Calculated properties

Formula & Space group & Case & Method & Result \\
\hline
nickel monotelluride (NiTe) & P6$_{3}$/mmc & using the TiTe cell parameters & PBE & mean distance to the nearest neighbour 2.801 Å; mean distance from the Ni site to its 6 nearest neighbours 2.801 Å \\
CdSiN$_{2}$ & R3m & using the ZnSiN$_{2}$ cell parameters & PBE & mean distance to the nearest neighbour 1.772 Å; mean distance from the Cd site to its 4 nearest neighbours 2.073 Å \\
Ag$_{5}$CuSn$_{2}$ & Pm & ε$_{biax}$ = +3% in the (001) plane, all other strains zero & PBE & mean distance to the nearest neighbour 2.942 Å; shortest distance from Ag to its first shell of neighbours 2.912 Å; longest distance from Ag to its first shell of neighbours 3.168 Å \\
B2 LaHg & - & ε$_{biax}$ = +3% in the (001) plane, all other strains zero & r2SCAN & mean distance to the nearest neighbour 3.447 Å; shortest distance from La to its first shell of neighbours 3.447 Å; longest distance from La to its first shell of neighbours 3.447 Å \\
MgZn5O6 & C222 & +3% uniaxial strain along [001], other dimensions held & PBEsol & mean distance to the nearest neighbour 1.992 Å; shortest distance from Mg to its first shell of neighbours 1.988 Å; longest distance from Mg to its first shell of neighbours 1.988 Å \\
Ge$_{2}$Si$_{3}$ & R3m & ε$_{biax}$ = +2.4% in the (0001) plane, all other strains zero & PBE & mean distance to the nearest neighbour 2.423 Å; shortest distance from Ge to its first shell of neighbours 2.435 Å; longest distance from Ge to its first shell of neighbours 2.504 Å \\
AgCu$_{4}$ & C2/m & ε$_{biax}$ = +2% in the (100) plane, all other strains zero & r2SCAN & mean distance to the nearest neighbour 2.553 Å; shortest distance from Ag to its first shell of neighbours 2.668 Å; longest distance from Ag to its first shell of neighbours 2.735 Å \\
GeSi$_{2}$ & P-3m1 & ε$_{biax}$ = +2% in the (0001) plane, all other strains zero & PBEsol & mean distance to the nearest neighbour 2.384 Å; shortest distance from Si to its first shell of neighbours 2.363 Å; longest distance from Si to its first shell of neighbours 2.425 Å \\
HfWO$_{4}$ & Cmmm & -3% [001] uniaxial strain, lateral dimensions fixed & r2SCAN & mean distance to the nearest neighbour 2.013 Å; shortest distance from W to its first shell of neighbours 1.985 Å; longest distance from W to its first shell of neighbours 2.044 Å \\
GaAlO$_{3}$ & R3m & -3% [1-100] uniaxial strain, lateral dimensions fixed & PBE+D3(BJ) & mean distance to the nearest neighbour 1.838 Å; shortest distance from Ga to its first shell of neighbours 1.824 Å; longest distance from Ga to its first shell of neighbours 1.830 Å \\
Nb3As & Pm-3n & +1.12% shear strain between [001] and [110] & PBEsol & mean distance to the nearest neighbour 2.614 Å; shortest distance from As to its first shell of neighbours 2.833 Å; longest distance from As to its first shell of neighbours 2.849 Å \\
merenskyite (palladium ditelluride) & - & ε$_{biax}$ = +2% in the (0001) plane, all other strains zero & PBE & mean distance to the nearest neighbour 2.752 Å; shortest distance from Pd to its first shell of neighbours 2.752 Å; longest distance from Pd to its first shell of neighbours 2.752 Å \\